Simulation summary

We ran rev-vdW-DF2//r2SCAN+rVV10 on the etch step I(g) → I (on its neighbour Si), with the surface's Si-Si parted (the first reaction of I• near the Si-Si chain bond of (*Si)(*SiH)2SiI) on Si(110) with one H on each top Si atom (in-plane supercell area: 1.25 nm2) (remark: not checked against measurements; without the halogen atom's spin-orbit coupling) and found that its E_ads of the reactant prior to reaction (more negative = stronger binding) is -0.57 eV and its reaction energy ΔE_r from the isolated reactants to the product is -0.46 eV.

We ran ωB97M-V//r2SCAN+rVV10 on the reaction O-BCl2* + H → O-BCl* + HCl (ligand's removal by a hydrogen atom; following O-H* + BCl3 → O-BCl2* + HCl; the grafted B is bonded to one O of the surface) on α-cristobalite SiO2(101) with 4.9 single silanols per nm² (1.63 nm² cell) (remark: not checked against measurements) and found that its adsorption energy before reaction, E(adsorbed) − E(separated) is 0.02 eV, its reaction energy from separated reactants to separated products is 0.79 eV, its reaction energy ΔE, separated reactants → adsorbed products (before desorption) is 0.47 eV and its energy of desorption of the gaseous product is 0.32 eV.